Calculated properties

At the HSE06+D3 level, triclinic ScAsF$_8$ (No. 2) shows a computed least direct gap of 8.09 eV and a density of 3.26 g/cm³.

According to hybrid DFT (HSE06), cubic CrKTeSe (No. 216) has a computed least direct gap of 1.29 eV.

At the DFT (r2SCAN) level, monoclinic SnGaCa$_2$N$_3$ (No. 14) shows a computed least direct gap of 2.09 eV.

At the DFT (r2SCAN) level, CuF (Cmcm) shows a computed least direct gap of 1.66 eV.

According to hybrid DFT (HSE06), orthorhombic LaYO3 (Pnma) has a computed least direct gap of 6.33 eV and a computed band gap with spin-orbit coupling of 6.31 eV.

At the DFT (r2SCAN) level, cubic barium aluminum niobate (No. 225) shows a computed least direct gap of 3.48 eV.

At the DFT-PBEsol level, cubic Sc$_2$BaO$_4$ (No. 227) shows a computed least direct gap of 3.63 eV.

At the hybrid DFT (HSE06) level, orthorhombic BiAuRb$_2$ (No. 63) shows a computed least direct gap of 1.49 eV and a computed band gap with spin-orbit coupling of 1.41 eV.